GGA-PBEsol run on BeGeAs2 (#122) finished: calculated E_g (direct) = 0.963 eV
r²SCAN run on RhAl3 (#63), in the AgAl3 lattice finished: near-Fermi-level density of states (DOS, window half-width ≈ 0.2 eV) = 0.411 states/eV per atom
HSE run on CsRbPdF4 (#47) finished: calculated bandgap energy = 4.07 eV
DFT-LDA run on HfTaSi (#129) finished: near-Fermi-level density of states (DOS, window half-width ≈ 0.2 eV) = 0.415 states/eV per atom
r²SCAN run on Hf2Ti2N3 (#44) finished: electron-phonon coupling strength λ = 0.516, mean free path l_e of conduction electrons at 300 K = 4.701 nm
GGA-PBEsol run on AuCuIn2O4 (#187), at 4 GPa (remark: without LO-TO splitting) finished: top zone-centre optical mode = 715 cm⁻¹
HSE12s run on RhPtO2 (#166) finished: volume = 11.6 Å³ per atom
HSE run on RbSrBi (P4/nmm) finished: calculated bandgap energy = 1.18 eV
MACE-MPA-0 (machine-learned potential) run on Li2GaAlO4 (#82) finished: elastic constant C44 = 85.65 GPa, ν (Hill average) = 0.256, polycrystalline longitudinal sound velocity = 6.877 km s⁻¹, isotropic aggregate V_S = 3.941 km s⁻¹, Debye temperature Θ_D from the average sound velocity = 588.0 K
SOGGA run on SnSiC (P-3m1), +1.5% uniaxial strain along [1-100] finished: volume = 17.6 Å³ per atom
r²SCAN run on In3AlP3Bi (#8) finished: E_f = -0.28 eV/atom
r2SCAN+rVV10 run on MoPt2S6 (#12) finished: magnetization M = 0.22 μB/atom
DFT-LDA run on Ta2V2W3 (#166) (remark: doubtful: it includes the strain energy of another functional's geometry) finished: E_f = -0.04 eV/atom
GGA-PBEsol run on Li2MgZn (#225) finished: elastic constant C44 = 35.63 GPa, Drude plasma energy ħω_p averaged over directions = 7.295 eV, directionally averaged resistivity–mean free path product = 9.200 10⁻¹⁶ Ω m², ν (Hill average) = 0.267
GGA-PBEsol run on K3Br2Cl (#63) finished: ε(0) = 5.5
r2SCAN+D4 run on Tl3GaO4Cl4 (Fmm2) finished: ⟨ε_∞⟩ = 4.352, mean long-wavelength refractive index = 2.086
HSE run on Zr2TaC2 (C2/c) finished: near-Fermi-level density of states (DOS, window half-width ≈ 0.2 eV) = 0.282 states/eV per atom
GGA-PBEsol run on SrO2 (#139) finished: ε(0) = 14.7
r²SCAN run on TiTa2C3 (#12) finished: volume = 10.8 Å³ per atom
PET-OMat-S (machine-learned potential) run on HgAl2SeTe3 (P1) finished: bulk elastic modulus = 28 GPa
SCAN run on NbWV2Ge2 (#99) finished: E_f = -0.28 eV/atom
r²SCAN run on Sn3PbS3Se (#8) finished: E_f = -0.48 eV/atom
r2SCANh run on SrVF6 (R-3m), +1% biaxial strain in the (11-20) plane finished: maximum site-projected spin moment = 0.834 μ_B, ΔE vs. the undeformed cell = -1.004 meV/atom, average in-plane stress (σ_xx + σ_yy)/2 (tensile > 0) = 0.285 GPa
N12 run on MgZr3N (Pm-3m) finished: lowest optical phonon frequency at Γ (imaginary shown as negative) = 201.9 cm⁻¹